We ran DFT-r2SCAN on In substituting for Si (site 1 of 2) in delta′-SrSiO3 (P21/c) (1 in 8) and found that its net magnetic moment of the simulation cell (spin only) is 1 μ_B and its largest atomic spin magnetic moment is 0.711 μ_B.
When a neutral Sb monovacancy (site 1 of 2) in B7P4AsSb2 (Cm, monoclinic) (supercell size: 28 atoms) is calculated with DFT (LDA) (remark: doubtful: the moment doesn't fit the electron count, so bands are partly filled on this k-mesh), the net magnetic moment of the simulation cell (spin only) is 0.554 μ_B and the largest atomic spin magnetic moment is 0.061 μ_B.
When a neutral Rb monovacancy in Rb2VMnF6 (Fm-3m, cubic) (supercell size: 30 atoms) is calculated with DFT-r2SCAN, the net magnetic moment of the simulation cell (spin only) is 7 μ_B and the largest atomic spin magnetic moment is 4.615 μ_B.
We ran N12 on a neutral Pu-on-Sr antisite in SrPuO4 (R-3m) (24-atom cell) and found that its net magnetic moment of the simulation cell (spin only) is 14 μ_B and its largest atomic spin magnetic moment is 3.667 μ_B.
We ran DFT-r2SCAN on a neutral In-on-As antisite (site 7 of 7) in In7AlPAs7 (Pmm2) (32-atom cell) (remark: doubtful: the moment doesn't fit the electron count, so bands are partly filled on this k-mesh) and found that its net magnetic moment of the simulation cell (spin only) is 1 μ_B and its largest atomic spin magnetic moment is 0.161 μ_B.
We ran vdW-DF2 on Cu substituting for Mg in MgCdS2 (P-4m2) (1 in 8) and found that its net magnetic moment of the simulation cell (spin only) is 1 μ_B and its largest atomic spin magnetic moment is 0.339 μ_B.
When a H substitutional on O (site 2 of 2) in palladium(II) sulfate (PdSO4) (C2/c, monoclinic) (substitution level 1/32) is calculated with WC, the net magnetic moment of the simulation cell (spin only) is 1 μ_B and the largest atomic spin magnetic moment is 0.510 μ_B.
When a Be substitutional on B in CdB2GeO6 (R-3, rhombohedral) (substitution level 1/8) is calculated with LMBJ, the net magnetic moment of the simulation cell (spin only) is 1 μ_B and the largest atomic spin magnetic moment is 0.297 μ_B.
We ran DFT-PBEsol on a Mn substitutional on Cu (next to 6 Cu and 6 Ir) in Ir3PtCu4 (C2/m, monoclinic) (substitution level 1/16) (remark: doubtful) and found that its net magnetic moment of the simulation cell (spin only) is 2.969 μ_B.
We ran DFT-r2SCAN on a neutral Cr monovacancy in Ti3CrN4 (Pmmm, orthorhombic) (supercell size: 32 atoms) (remark: doubtful) and found that its net magnetic moment of the simulation cell (spin only) is 5.402 μ_B.
We ran DFT-r2SCAN on a La substitutional on Er in Cs2NaErCl6 (Fm-3m, cubic) (substitution level 1/4) and found that its net magnetic moment of the simulation cell (spin only) is 9 μ_B and its largest atomic spin magnetic moment is 2.958 μ_B.
When a Mg substitutional on Fe in Fr2NaFeCl6 (Fm-3m, cubic) (substitution level 1/4) is calculated with MS1, the net magnetic moment of the simulation cell (spin only) is 14 μ_B and the largest atomic spin magnetic moment is 3.939 μ_B.